{"compound": "BeAu4S6", "space_group": "R-3m", "method": "DFT (PBE)", "calculated density [g/cc]": 6.352, "average distance from each atom to its closest neighbor [Å]": 2.396, "cell length a [Å]": 7.503, "cell length c [Å]": 15.91, "average distance from the S site to its 3 nearest neighbors [Å]": 2.371}
{"compound": "PbCdTe2", "space_group": "P-6m2, hexagonal", "method": "r2SCAN+rVV10", "calculated density [g/cc]": 5.768, "average distance from each atom to its closest neighbor [Å]": 2.890, "cell length a [Å]": 4.534, "cell length c [Å]": 18.59, "mean distance between the Te site and its first-shell neighbors [Å]": 2.914}